Computed values

## HgMnSSe (P3m1)
DFT (PBE) results
calculated band gap: 0.00 eV

## SrCu2Sb2 (Cmme), Cd substituting for Sb (5-fold site), 1 in 12
r2SCAN meta-GGA results
remark: doubtful
density of states within about 0.4 eV of the Fermi level: 0.225 states/eV per atom